Computed values

- m-HfO2, tin–copper defect pair (Sn_Hf–Cu_i), charge 0, spin 1/2, about C1 symmetry, nucleus: Cu with 3 O at 1.97 to 2.03 Å, 1 Sn at 2.45 Å and 2 Hf at 2.75 Å, part of the defect, 2.45 Å from the atom with the most spin: r2SCAN on HSE06 geometries (remark: transition-metal guests' couplings missed their lab check; this charge is never the stable one; the orbital term is left out, and may be large) dipolar ⁶³Cu hyperfine coupling A_dip (A∥ = A_iso + 2A_dip) 35.1 MHz